First-principles data

With OFR2, we obtain for MgAu2SiTe4 (I-42m, tetragonal) (remark: doubtful: the gap is so narrow that the bands may be crossed or inverted) a computed energy gap of 0.08 eV.
Calculations on RbKAuAs (P21/m) with DSH yield a computed energy gap of 2.04 eV.
Calculations on TaNb2 (Cmcm, orthorhombic) with PBEsol+SOC yield a computed energy gap of 0.00 eV.
With RS-DDH, we obtain for Sr4SnPbO8 (C2/m) (on the lattice of Sr4TiSnO8) a computed energy gap of 4.84 eV.
With r²SCANh, we obtain for ordered Ga0.5Al0.25In0.25P (Amm2, orthorhombic) a computed energy gap of 1.97 eV.
With DFT-HSE06, we obtain for Hg7Se2Te5 (R3m, rhombohedral) a computed energy gap of 0.00 eV.
With HISS+SOC, we obtain for Ba6NaCd2In3 (Immm, orthorhombic) ((010) in-plane biaxial strain of +1%) a computed energy gap of 0.00 eV.
With MS-PBEl, we obtain for PbSn2Te3 (Immm, orthorhombic) a computed energy gap of 0.17 eV.
With DFT (LDA), we obtain for HgTlAlSeTe3 (P1) (remark: doubtful: the gap is so narrow that the bands may be crossed or inverted) a computed energy gap of 0.05 eV.
Calculations on Li2AlIrO4 (P2/m) (-2% biaxial strain in the (100) plane) with DFT-HSE06 yield a computed energy gap of 3.17 eV.
Calculations on TiNiGe (Pnma) (-1% uniaxial strain along [010]) with DFT-HSE06 yield a computed energy gap of 0.00 eV.
With DFT-PBEsol, we obtain for ordered GaP0.25As0.25Sb0.5 (R3m, rhombohedral) a computed energy gap of 0.00 eV.
With WC, we obtain for Y4Sc2WO12 (P1, triclinic) a computed energy gap of 3.40 eV.
With DFT-HSE06, we obtain for Y2HfN3 (C2/m, monoclinic) a computed energy gap of 0.00 eV.
Calculations on Ti2NbCu3 (P-6m2) with DFT-HSE06 yield a computed energy gap of 0.00 eV.
With r²SCAN+rVV10, we obtain for ZrRuI6 (P31m) a computed energy gap of 1.38 eV.
Calculations on InGaSTe2 (Cc, monoclinic) ((001) in-plane biaxial strain of -1%) with TASK yield a computed energy gap of 2.29 eV.
Calculations on Ag3SbO4 (P-43n, cubic) (+2% [110] uniaxial strain, lateral dimensions fixed) with DFT-HSE06 (remark: doubtful) yield a computed energy gap of 0.81 eV.
With DFT-PBEsol, we obtain for Mo3Mn3Ir3Si2Ge (Imm2, orthorhombic) a computed energy gap of 0.00 eV.
Calculations on NaLa2InTe4 (P2/m) with B3LYP yield a computed energy gap of 1.87 eV.
With DFT-HSE06, we obtain for AgSc2BiSe2 (I-4m2, tetragonal) a computed energy gap of 1.78 eV.
Calculations on HfSTe (C2/m, monoclinic) with PBEsol+SOC yield a computed energy gap of 0.00 eV.
With rSCAN, we obtain for Cd3Pd (I4/mmm) a computed energy gap of 0.00 eV.
In the lab, GeBi4Te7 (P-3m1) shows a band gap of 0.22 eV (0 K). Calculations on GeBi4Te7 (P-3m1) with B3PW91 yield a computed energy gap of 1.35 eV.